First-principles data

compound & system & theory & remark & result \\
\hline
Si-for-C substitution in the near-interface region of the SiO$_2$/4H-SiC(11$\bar{2}$0) stack & 6.8 Å into the 4H-SiC from interface 2, at a site bonded to 4 Si & HSE06 & one site in one model & total spin magnetic moment (q = +2) 2 μ_B; minimum bond length at the Si atom (Si–Si bond), charge state +2 2.164 Å; intrinsic atomic orbital charge, Si atom, q = +2 -0.01 e; largest local magnetic moment by Hirshfeld analysis, on Si, charge state +2 0.42 μ_B \\
near-interfacial V_O in an amorphous Al$_2$O$_3$/InGaZn$_4$O$_7$ bilayer, both layers amorphous & 2.1 Å into the amorphous Al2O3 from interface 2, at a site bonded to 3 Al & HSE06 & one site in one model & total spin magnetic moment (q = +1) 1 μ_B; smallest Al-Al interatomic distance across the vacant site (charge state +1) 2.92 Å; largest local magnetic moment by Hirshfeld analysis, on Al, charge state +1 0.34 μ_B \\
V_O near the interfaces of a HfO$_2$/SiO$_2$ bilayer on Si(001) & 1.1 Å into the amorphous HfO2 from interface 2, the first interface of SiO2 with HfO2, at a site bonded to 3 Hf & HSE06 & one site in one model & total spin magnetic moment (q = +2) 0.00 μ_B; smallest Hf-Hf interatomic distance across the vacant site (charge state +2) 3.66 Å \\
freestanding β-phase ZrNCl monolayer with one N atom replaced by C & - & HSE06 & such sites, shapes and spins missed their lab check & net spin magnetic moment (q = 0) 1 μ_B; nearest-neighbour C–Zr distance in charge state 0 2.18 Å; net atomic charge of C from Bader analysis, charge state 0 -1.54 e; net spin magnetic moment (q = -1) 0.0 μ_B; nearest-neighbour C–Zr distance in charge state -1 2.13 Å; net atomic charge of C from Bader analysis, charge state -1 -1.82 e \\
two-Hf-backed O dangling-bond trap near the amorphous HfO$_2$/single-layer WS$_2$ interface & 1.2 Å into the amorphous HfO2 from interface 1 & HSE06+D3(BJ) & one site in one model & total spin magnetic moment (q = -1) 0.00 μ_B; nearest-neighbor distance of the O atom, to Hf, charge state -1 1.94 Å; intrinsic atomic orbital charge, O atom, q = -1 -0.76 e \\
Mg adatom on free-standing monolayer 2H-WSe$_2$ & - & HSE06 & such sites, shapes and spins missed their lab check & net spin magnetic moment (q = +1) 1 μ_B; nearest-neighbour Mg–Se distance in charge state +1 2.75 Å; Mg atom height h relative to the outer atomic plane of the sheet at charge +1 1.95 Å; net atomic charge of Mg from Bader analysis, charge state +1 1.03 e; net spin magnetic moment (q = 0) 0.0 μ_B; nearest-neighbour Mg–Se distance in charge state 0 3.58 Å \\
O vacancy with added 2 H near the interface of amorphous SiO$_2$ on amorphous InGaZnO$_4$ (model 2) & 0.5 Å into the amorphous InGaZnO4 from interface 2 & HSE06 & one site in one model & total spin magnetic moment (q = +2) 0.00 μ_B \\
Si dangling bond (backed by three O) with added Cl near the interface of SiO2 on Si(110) & 4.3 Å into the amorphous SiO2 from interface 2 & HSE06 & one site in one model & total spin magnetic moment (q = 0) 0.00 μ_B; nearest-neighbor distance of the Cl atom, to Si, charge state 0 2.006 Å; intrinsic atomic orbital charge, Cl atom, q = 0 -0.27 e \\
tin substituting for indium together with added hydrogen near the amorphous Al$_2$O$_3$/amorphous In$_3$GaZn$_2$O$_8$ interface & 2.4 Å into the amorphous In3GaZn2O8 from interface 1 & HSE06 & one site in one model & total spin magnetic moment (q = +2) 0.00 μ_B \\
substitutional point defect Ni_N in an unsupported h-BN monolayer & - & HSE06 & such sites, shapes and spins missed their lab check & net spin magnetic moment (q = +1) 0.0 μ_B; nearest-neighbour Ni–B distance in charge state +1 1.90 Å; net atomic charge of Ni from Bader analysis, charge state +1 -0.28 e; net spin magnetic moment (q = 0) 1 μ_B; nearest-neighbour Ni–B distance in charge state 0 1.89 Å; net atomic charge of Ni from Bader analysis, charge state 0 -0.59 e \\
near-interfacial V_O in Si$_{0.75}$Ge$_{0.25}$(001)/SiO$_2$/HfO$_2$ (Si$_{0.75}$Ge$_{0.25}$ pseudomorphic to Si) & 0.1 Å into the amorphous SiO2 from interface 1, the upper (001) face of Si0.75Ge0.25 against SiO2, at a site bonded to 2 Si & HSE06 & one site in one model & total spin magnetic moment (q = -2) 0.00 μ_B; smallest Si-Si interatomic distance across the vacant site (charge state -2) 4.09 Å \\
missing oxygen atom near the interface of o-Hf$_{0.5}$Zr$_{0.5}$O$_2$(100) on a-SiO$_2$ & 3.0 Å into the orthorhombic Hf0.5Zr0.5O2 from interface 1, at a site bonded to 2 Hf + 2 Zr & HSE06 & one site in one model & total spin magnetic moment (q = -2) 0.00 μ_B; smallest Zr-Zr interatomic distance across the vacant site (charge state -2) 3.32 Å \\